First-principles data

| Crystal | Symmetry | Case | Theory | Remark | Result |
|---|---|---|---|---|---|
| ZrAl3-type Pd3In | I4/mmm | - | HSEsol+SOC | - | calculated band gap 0.00 eV |
| AgYTe2 | R3m, no. 160 | - | vdW-DF-cx | - | elastic constant C33 47.42 GPa; elastic constant C44 5.39 GPa; Poisson's ratio (Hill average) 0.402; longitudinal speed of sound in a polycrystal 2.745 km/s; transverse speed of sound in a polycrystal 1.111 km/s; elastic Debye temperature 116.4 K |
| Hf3NbCN3 | Pmmm, no. 47 | - | hybrid DFT (HSE06) | - | calculated band gap 0.00 eV |
| CdRhNiTl | F-43m | - | hybrid DFT (HSE06) | - | volume 16.2 Å³/atom |
| Sb2O2Se | P2_1/m, no. 11 | - | r²SCAN+D4 | - | highest zone-centre vibration of the computed cell 641.6 cm⁻¹ |
| Pd5Mg | Cmmm, no. 65 | - | DFT (r2SCAN) | - | lowest optical phonon at the zone centre (negative if imaginary) 116.2 cm⁻¹ |
| Ta3Co5 | Cmmm, no. 65 | - | SevenNet-0 (machine-learned potential) | doubtful: it relaxed to a cell whose proportions differ from the given one's by over 8% | volume 13.1 Å³/atom |
| MgCd2HgSSe3 | Pm, no. 6 | - | DFT-PBEsol | - | formation energy -0.65 eV/atom |
| PdCu4Sb | F-43m, no. 216 | at a pressure of 4 GPa | DFT-PBEsol | - | calculated band gap 0.00 eV |
| Nb2Ti2CN2 | Imm2 | - | optB86b-vdW | - | density of states within about 0.2 eV of the Fermi level 0.481 states/eV per atom |
| Ga3AlPSb3 | Cm, no. 8 | biaxial ε_∥ = -1%, (010) plane | r²SCAN+D4 | - | calculated band gap 0.33 eV |
| Lu2TeSeH2 | P-6m2, no. 187 | superlattice period 1 + 1 | WC | - | electron effective mass 0.23 m_e |
| ordered Mo0.5W0.5Co3 | Cmmm, no. 65 | - | PET-OMat-S (machine-learned potential) | - | transverse speed of sound in a polycrystal 3.244 km/s; elastic Debye temperature 474.1 K |
| CsKHgO2 | I4mm, no. 107 | - | SevenNet-l3i5+D3(BJ) (machine-learned potential) | - | elastic constant C44 7.93 GPa; Poisson's ratio (Hill average) 0.327; longitudinal speed of sound in a polycrystal 2.702 km/s; transverse speed of sound in a polycrystal 1.369 km/s; elastic Debye temperature 155.2 K |
| CdZn2S3 | Cc, no. 9 | at a pressure of 8 GPa | DD-r²SCANH | - | calculated smallest direct gap 3.697 eV |
| Rb3Cu2I5 | Immm, no. 71 | - | DFT-PBEsol | - | formation energy -1.05 eV/atom |